Calculated properties

When iron(II) selenate (FeSeO4) (Pmn2_1, No. 31) is calculated with DFT (LDA) (remark: not the ground state), the maximum spin magnetic moment on a single atom is 3.506 μ_B.

We ran DFT-HSE06 on the (11-20) surface of SrAuP (P-6m2) (6.4 Å film) (remark: doubtful) and found that its calculated energy band gap is 0.2 eV.

When zirconium at the hafnium position in HfFe5 (F-43m, No. 216) (1/4 substitution) is calculated with PBEsol+DMFT, the largest persistent d-electron local moment in the paramagnet is 2.338 μ_B and the largest unscreened (instantaneous) d-shell local moment is 2.658 μ_B.

When Mg2HgZnSe3S (Cm) is calculated with DFT-PBEsol, the bulk modulus K is 55 GPa.